r2SCAN predicts that CrZr6As2 (P-62m) (pressurized to 10 GPa) has an electronic density of states near the Fermi level (within about 0.2 eV) of 0.722 states/eV per atom. MS-B86bl gives NaCl-type CdSe ([110]–[001] shear strain: +5.4%) (remark: doubtful: the average over energy may be far from the value at the Fermi level itself, and can even change the other way) an electronic density of states near the Fermi level (within about 0.2 eV) of 0.224 states/eV per atom. PBEsol gives H4MnO2Cl2 (C2/m) (under uniaxial strain of -3% in the [001] direction) (remark: not the ground state) a calculated band gap of 1.4 eV. SCAN gives CaPb4Te5 (R-3m) (remark: doubtful: it includes the strain energy of another functional's geometry) a ΔHf of -0.7 eV per atom. r2SCAN gives Al3Zr5 (I4/mcm) (under uniaxial strain of -2.25% in the [001] direction) a strain energy Es of 5.309 meV per atom and a uniaxial stress σ (positive in tension) of -3.572 GPa. r2SCAN gives MoTa7 (R-3m) an a of 4.637 Å, a cell length c of 22.87 Å, a calculated density of 15.94 g/cc, a mean nearest-neighbor separation of 2.813 Å, a minimum distance from Mo to its nearest neighbors of 2.797 Å and a maximum first-shell bond length around molybdenum of 2.823 Å. PET-OMat-S (machine-learned potential) gives Bi5InMg2 (I4/mmm) (remark: doubtful: it relaxed to a cell whose proportions differ from the given one's by over 8%) a ΔHf of 0.0 eV per atom. PBEsol gives CsKRhF6 (P3m1) an electronic density of states near the Fermi level (within about 0.2 eV) of 0.862 states/eV per atom, a spin polarization ratio near the Fermi energy of -98.76 % and a maximum local spin moment of 0.532 Bohr magnetons. r2SCAN predicts that CoRh2As (I4/mmm) (fixed Rh2CoSb cell) has a magnetic moment of 0.6 μB/atom. PBEsol predicts that AlMnLa2O6 (P4/mmm) (remark: doubtful; without LO-TO splitting) has a highest optical phonon frequency at Γ of 757 cm^-1. HSE06+D3 predicts that C2HgN2Se2 (C2/m) has a calculated direct band gap of 3.138 eV and a hole effective mass (harmonic mean over directions) of 1.122 m_e. r2SCAN predicts that Al3Co2 (P-3m1) (-1% (11-20) biaxial strain) has a V/N of 13 Å^3/atom. r2SCAN gives AgCuBi (I4/mmm) (+2.4% uniaxial strain along [100]) a cell length c of 12.83 Å, a calculated density of 10.34 g/cc, a mean nearest-neighbor separation of 2.725 Å, a minimum distance from Ag to its nearest neighbors of 2.648 Å, a maximum first-shell bond length around silver of 3.105 Å and a mean transverse strain ε_trans of -0.709 %. MS1 predicts that Cd3Hg3Se5Te (C2/m) has an electronic density of states near the Fermi level (within about 0.4 eV) of 0.319 states/eV per atom. r2SCAN predicts that Ir2Nb (Cmcm) has a calculated band gap of 0.0 eV. PBEsol predicts that Ca2OPo (P4/nmm) has a V/N of 23 Å^3/atom. r2SCAN gives Nb5Ge (P-62m) a ΔHf of 0.1 eV per atom. r2SCAN gives Ti2CdI4 (C2/m) (+0.8% biaxial strain in the (001) plane) a maximum first-shell bond length around cadmium of 4.139 Å and an ε⊥ (normal to the (001) plane) of -0.218 %. GAM predicts that SnIn2S (I-42d) (+1.5% (001) biaxial strain) has a strain energy Es of 1.832 meV per atom and an avg. in-plane stress (+ = tension) of 0.576 GPa. HSE06 predicts that NiKSbBr2Cl4 (C2) has a hole effective mass (harmonic mean over directions) of 3.232 m_e and a maximum local spin moment of 1.700 Bohr magnetons. r2SCAN gives CrRb2Cl2Br2 (I4/mmm) (fixed Rb2MgCl2Br2 cell) an electronic density of states near the Fermi level (within about 0.2 eV) of 0.154 states/eV per atom, a spin polarization ratio near the Fermi energy of 100 % and a maximum local spin moment of 3.819 Bohr magnetons. PBEsol predicts that PtCo4Nb (F-43m) (+3% biaxial strain parallel to (001), zero out-of-plane strain) has a strain energy Es of 31.37 meV per atom and an avg. in-plane stress (+ = tension) of 13.60 GPa. r2SCAN+rVV10 gives NiSn8 (P-62m) a V/N of 25 Å^3/atom. PBEsol predicts that Sc3Cu2Hg (P4/mmm) has a ΔHf of -0.4 eV per atom.